Calculated properties

Calculations on Mg diffusion along the Σ19 (331)[1-10] symmetric tilt grain boundary in fcc Al with DFT (r2SCAN) (remark: this method missed its lab check) yield a migration barrier of the pair of substitutional Mg and a vacancy on Al sites (along [1-10]) of 0.86 eV and a migration barrier of the pair of substitutional Mg and a vacancy on Al sites (along [11-6]) of 1.19 eV. Calculations on the reaction NiCp(NO)* + O* → Ni(NO)* + cyclo[CH(O)CHCHCHCH]* on Ni(111) with r²SCAN+rVV10//rev-vdW-DF2 (remark: the same calculation in rev-vdW-DF2 missed its lab check; the barrier may be too low, as DFT didn't follow the whole path; only an estimate, as no saddle converged) yield an activation barrier from the separately adsorbed reactants of 2.18 eV. With HSE06//r²SCAN+rVV10, we obtain for the removal of one surface atom as TiF4(g) on tetragonal SrTiO3(001) surface with TiO2 termination, bare to begin with, plus 5.0 adsorbed HF per nm² (periodic surface cell, 1.21 nm² in area) (remark: not checked against measurements; a rebuilt layer, which a real surface needn't reach; an upper bound) a removal energy (at the easiest site found, with any ligands taken from the surface) of 5.00 eV. Calculations on the decomposition of surface-bound H2O2 to surface-bound OOH and H on Rh(111) with 6.0 coadsorbed Cl atoms per nm² (slab area 1.01 × 10⁻¹⁴ cm² per cell) with harmonic transition-state theory on r²SCAN+rVV10//rev-vdW-DF2 (remark: the same calculation in rev-vdW-DF2 missed its lab check on clean surfaces' barriers; an adsorbed state may be short-lived; the slab's lower magnetic state isn't used) yield a log10 of the forward rate constant in s⁻¹ (200 °C) of 5.8, a log10 of the forward rate constant in s⁻¹ (300 °C) of 6.9, a log10 of the forward rate constant in s⁻¹ (400 °C) of 7.7 and a log10 of the backward rate constant in s⁻¹ (300 °C, per site at unit coverages) of 10.1. Calculations on the etch step *OH + *OH → *O + H2O(g) (H2O forming from OH and a neighbouring OH; once the site has reacted with 2 HF) on bare α-Al2O3(1-102) slab (simulation box with 1.22 nm² in-plane area) with rev-vdW-DF2//r²SCAN+rVV10 (remark: not checked against measurements; the initial surface may have a lower form) yield an activation barrier of 1.54 eV. Calculations on the surface reaction cyclo[CH2CH2CH2CH2CH2CH2]* → cyclo[CH2CH2CH2CH2CH2CH]* + H* over the Si-terminated (021) facet of C49-phase TiSi2 (axes a < c < b) with harmonic transition-state theory on rev-vdW-DF2 (remark: this method missed its lab check on barriers) yield a log10 of the forward rate constant in s⁻¹ (200 °C) of -0.9, a log10 of the forward rate constant in s⁻¹ (300 °C) of 1.5, a log10 of the forward rate constant in s⁻¹ (400 °C) of 3.2, a log10 of the backward rate constant in s⁻¹ (300 °C, per site at unit coverages) of -1.9 and a log10 of the reaction probability per collision from the gas (300 °C) of -10.5. With r²SCAN+rVV10, we obtain for TaN(100) slab (cubic polymorph), initially bare, with H surface coverage of 2.6 atoms per square nanometre (periodic surface cell, 0.77 nm² in area) (remark: from a provisional projection; r2SCAN+rVV10's magnetism here may be an artefact; the starting surface has a lower form) a mean ICOHP of the intact back bonds to N before the modification (surface Ta bonded to 1 H of the added atoms) of -4.08 eV and a mean ICOHP of the intact back bonds to N after the modification (surface Ta bonded to 1 H of the added atoms) of -3.58 eV. With hybrid DFT (HSE06), we obtain for Na on Bi's site in rhombohedral Bi2Se3 (R-3m) (remark: spin-orbit coupling matters here, and is left out; a charge may not be stable; this method missed its lab check) a transition level above valence band (+2/-2) of 0.03 eV and a transition level below conduction band (+2/-2) of 0.81 eV. Calculations on the aqueous cleavage of the Ge-Ge bond of Ge(OGeH3)3-GeH3 (a cluster model of germanium under its native oxide) by F⁻ (plus 3 explicit H2O, etchant conc. 1 M, proceeding associatively) with r²SCAN-D4/SMD//B3LYP-D4 (remark: this method missed its lab check) yield a Gibbs energy of the reactant complex relative to the separated reactants (25 °C) of 27.9 kJ/mol, a Gibbs energy of the first transition state relative to the separated reactants (Ge-F forms, 25 °C) of 41.2 kJ/mol, a Gibbs energy of the first intermediate relative to the separated reactants (adduct, 25 °C) of 28.5 kJ/mol, a Gibbs energy of the second intermediate relative to the separated reactants (with the bond broken and a new group on the center, 25 °C) of 126.0 kJ/mol, a Gibbs energy of the third intermediate relative to the separated reactants (with the bond broken and a new group on the center, 25 °C) of 100.1 kJ/mol and a Gibbs energy of the fourth transition state relative to the separated reactants (H transfer, 25 °C) of 98.2 kJ/mol. Calculations on 2D Si2SSe (SnS prototype), top Si+S, bottom Si+Se (relaxed from a polar initial structure) with DFT (r2SCAN) (remark: not checked against measurements; another form is lower than the polar one) yield a lattice constant along the armchair axis of 4.860 Å, a lattice constant along the zigzag axis of 3.442 Å, a thickness between its outer atomic planes of 2.53 Å, a polar displacement of the metals along the armchair axis of 0.841 Å and an electrostatic potential step (vacuum above minus below) of -0.032 V. With transition-state theory on r²SCAN+rVV10, we obtain for the etch step H2O2(g) → H2O (near the surface, with no covalent bond to it) + O (on the site's own Si and its neighbour H), with the surface's Si-H parted (the first reaction of H2O2 near the Si-Si back bond of (*Si)(*SiH)2SiH) on H-covered Si(110) with one adatom bound to each topmost Si (simulation box with 1.25 nm² in-plane area) (remark: this method missed its lab check on barriers; another bond may react more easily) a log10 of the rate of crossing the barrier in s⁻¹ (from the gas at 1 Torr, per free site, 25 °C) of -6.1, a log10 of the rate of crossing the barrier in s⁻¹ (from the gas at 1 Torr, per free site, 250 °C) of -2.2, a log10 of the rate of crossing the barrier in s⁻¹ (from the gas at 1 Torr, per free site, 600 °C) of 0.2, a log10 of the rate constant of crossing the barrier in s⁻¹ (from the adsorbed state, 25 °C) of -0.2 and a log10 of the rate constant of crossing the barrier in s⁻¹ (from the adsorbed state, 250 °C) of 4.9. Calculations on the Rh_Ti defect in rhombohedral BaTiO3 with DD-RSH-CAM (remark: a charge may not be stable) yield an emission width at 300 K (electron capture at charge 0) of 0.71 eV. With harmonic transition-state theory on rev-vdW-DF2, we obtain for the reaction chd* → cyclo[CH2CHCHCHCHCH]* + H* on Ru(0001) precovered with 1.9 chd per nm² (1.59 nm² cell, chd: 1,3-cyclohexadiene) (remark: this method missed its lab check on clean surfaces' barriers; may be too fast, as any rise to the separated fragments isn't counted) a log10 of the forward rate constant in s⁻¹ (200 °C) of 13.0, a log10 of the forward rate constant in s⁻¹ (300 °C) of 13.1 and a log10 of the forward rate constant in s⁻¹ (400 °C) of 13.1. Calculations on RuO4* on Al/Ru-terminated RuAl(110) with rev-vdW-DF2 yield a zero-point energy change on adsorption of -0.03 eV, a net Bader charge on the adsorbate of -4.72 e, a work function change on adsorption (one adsorbate per 1.01 nm²) of -0.03 eV and a highest harmonic wavenumber of the adsorbate of 487 cm-1. Calculations on an O vacancy holding one H in amorphous Sn-Zn oxide (Sn:Zn = 1:1) (averaged over sites, EF = CBM, ½O2 and ½H2 references) with DD-PBE0 (remark: a learned potential made the glass; not checked against measurements) yield a formation energy (charge +1) of 3.34 eV. With r²SCAN+rVV10//rev-vdW-DF2, we obtain for the reaction Al(N(CH3)2)3* + Ni(tmeda)Cl2* → Al(N(CH3)2)3Cl* + Ni(tmeda)Cl* on Al-terminated Ni2Al3(10-11) (tmeda: tetramethylethylenediamine) (remark: the same calculation in rev-vdW-DF2 missed its lab check; only an estimate, as no saddle converged) an activation barrier from the separately adsorbed reactants of 4.58 eV. Calculations on the Si-O bond cleavage of Si(OH)2F-OH by aqueous OH⁻ (plus 3 explicit H2O, etchant conc. 1 M, proceeding associatively) with ωB97M-V/SMD//B3LYP-D4 (remark: this method missed its lab check) yield a Gibbs energy of the reactant complex relative to the separated reactants (25 °C) of -24.8 kJ/mol, a Gibbs energy of the first transition state relative to the separated reactants (Si-O forms, 25 °C) of 23.2 kJ/mol, a Gibbs energy of the intermediate relative to the separated reactants (adduct, 25 °C) of -21.2 kJ/mol, a Gibbs energy of the second transition state relative to the separated reactants (Si-O breaks and 2 H transfers, 25 °C) of 24.7 kJ/mol and a Gibbs energy of the product complex relative to the separated reactants (25 °C) of -25.0 kJ/mol. Calculations on the reaction Ta-O-H* + AlMe3 → Ta-O-AlMe2* + CH4 (next cycle's ligand exchange; following O-H* + TaCl5 → O-TaCl4* + HCl and then O-TaCl4* + H2O → O-TaCl3(OH)* + HCl and then O-TaCl3(OH)* + H2O → O-TaCl2(OH)2* + HCl and then O-TaCl2(OH)2* + H2O → O-TaCl(OH)3* + HCl and then O-TaCl(OH)3* + H2O → O-Ta(OH)4* + HCl; the grafted Ta is bonded to one O and one OH of the surface) on α-cristobalite SiO2(101) slab with 4.9 single Si–OH groups per square nanometer of surface (simulation box cross-sectional area: 1.63 nm2) with rev-vdW-DF2//r²SCAN+rVV10 (remark: r2SCAN+rVV10 missed its lab check on barriers) yield an activation barrier (from the adsorbed state) of 0.74 eV, a transition-state energy (relative to the separated reactants) of -0.62 eV and a reverse barrier (from the adsorbed products) of 1.95 eV. With LAK on r²SCAN geometries, we obtain for an O atom (bonded to 3 In and 1 Ga at 1.85 to 2.33 Å) in amorphous In-Ga oxide (In:Ga = 2:1) (defect-free, quenched sample 6) (remark: such values missed their lab check; a learned potential made the glass; the sign means little, as η is near 1) a quadrupole coupling C_Q of ¹⁷O of -3.14 MHz. With hybrid DFT (HSE06), we obtain for an Al vacancy near the interface of pseudomorphic Al0.25Ga0.75N on GaN(0001) (6.1 Å into the Al0.25Ga0.75N from interface 2, the N face, (000-1), of GaN against Al0.25Ga0.75N, at a site bonded to 4 N) (remark: one site in one model; shallow levels aren't counted; the defect moves or rebonds away from this site) a stable charge with the Fermi level at the VBM of GaN of 3 e and a stable charge with the Fermi level at the CBM of GaN of -3 e. Calculations on an In atom (neighbours O at 2.04, 2.12, 2.12, 2.19 and 2.19 Å; nearest metal Ga at 3.17 Å; 1.83 Å from the defect) at an O vacancy (charge +2; the missing O was bonded to 2 In and 2 Zn; nearest metals In at 1.8 Å, Zn at 2.0 Å, Zn at 2.3 Å, In at 3.0 Å and Ga at 3.3 Å) in amorphous phase of In-Ga-Zn-O with 2:3:1 cation stoichiometry with LAK ΔSCF on r²SCAN geometries (remark: not checked against measurements; a learned potential made the glass; without the cell's charged background, about 0.2 eV higher per unit of positive charge) yield a core-level In 3d binding-energy shift (relative to its element's mean in the defect-free film) of -0.27 eV. Calculations on an isolated W adatom on Cu(100) with 25% Ag in the top layer with RPBE (remark: not checked against measurements; the adatom is metastable, as it's lower once it enters or rearranges the surface; the added element's arrangement is assumed) yield a hopping diffusion barrier in the easiest direction of 0.617 eV and a barrier for exchange with a surface atom of 0.262 eV. Calculations on the 15 O atoms (those within 4 Å of the defect) at an O vacancy holding one H (charge -1; as H on metal; the missing O was bonded to 4 In; nearest metals In at 2.0 Å, In at 2.0 Å, In at 2.5 Å, In at 2.5 Å and Zn at 3.4 Å) in amorphous phase of In-Ga-Zn-O with 10:1:1 cation stoichiometry with DFT (r2SCAN) (remark: not checked against measurements; a learned potential made the glass; it may ionize in a larger cell; metals trap two of the electrons, and in HSE06 such forms are almost never as stable as charge +1; without the cell's charged background, about 0.2 eV higher per unit of positive charge) yield a mean initial-state O 1s binding-energy shift (relative to the same atoms without the defect) of -0.06 eV. Calculations on the (Mg_Cu + V_O) complex in cuprite (Cu2O) (energetically preferred configuration in each charge state) with DD-r²SCAN (remark: not checked against measurements) yield a relaxation volume (charge -1, Fermi level at the valence band top) of -28.1 Å³, a relaxation volume (charge -1, Fermi level at the conduction band bottom) of -31.4 Å³, a slope of the formation energy with tensile biaxial strain in the (001) plane (charge -1, Fermi level at the valence band top, minimum over orientations) of -34 meV/%, a slope of the formation energy with tensile biaxial strain in the (001) plane (charge -1, Fermi level at the valence band top, maximum over orientations) of 113 meV/%, a slope of the formation energy with tensile strain under uniaxial stress along [110] (charge -1, Fermi level at the valence band top, minimum over orientations) of -47 meV/% and a slope of the formation energy with tensile strain under uniaxial stress along [110] (charge -1, Fermi level at the valence band top, maximum over orientations) of 79 meV/%.